| crystal | symmetry | system | method | largest spin moment on one atom [μB] |
|---|---|---|---|---|
| Mn₄CdO₈ | R3̄m | - | PBE+U | 4.500 |
| Ba2MgIrO6 | Fm-3m | - | PW91 | 1.277 |
| Ca2Ti4V2O13 | C2/m | - | DFT (r2SCAN) | 1.810 |
| NiAs-type manganese(II) selenide | P6₃/mmc | +0.5% uniaxial strain along [1-100] | DFT-PBEsol | 3.921 |
| Ca₃Mn₂Zn₂P₄ | C2/m | - | DFT-PBE | 3.140 |
| Na₂CoSnO₄ | C2/m | +2% biaxial strain in the (001) plane | r2SCAN+rVV10 | 2.583 |
| MgMn₂Te₃ | P3̄m1 | - | RPBE | 4.199 |
| hexagonal gadolinium(III) oxide | P3̄m1 | -4.5% uniaxial strain along [1-100] | DFT-PBE | 6.881 |